Q: What does DD-RSH-CAM give for the Hf(B) defect in c-BAs?
A: The Hf–As nearest-neighbour bond length for charge +1 is 2.40 angstrom, the Hf off-site displacement, q = +1 is 1.06 angstrom, the Hf–B nearest-neighbour bond length for charge 0 is 2.38 angstrom, the Hf off-site displacement, q = 0 is 1.53 angstrom, the Hf–B nearest-neighbour bond length for charge -1 is 2.19 angstrom and the Hf off-site displacement, q = -1 is 1.95 angstrom.